We ran r2SCAN+rVV10 on YThAs2 (I4_1/amd, No. 141) and found that its magnetic moment per atom is 0.0 μ_B/atom.
When CuAu-ordered CuAlS2 is calculated with DFT (r2SCAN), the magnetic moment per atom is 0.0 μ_B/atom.
When La5Sn3 (P6_3/mcm, No. 193) is calculated with r2SCAN+rVV10, the magnetic moment per atom is 0.4 μ_B/atom.
We ran DFT (r2SCAN) on CaAgAs (P-62m, No. 189) and found that its magnetic moment per atom is 0.0 μ_B/atom.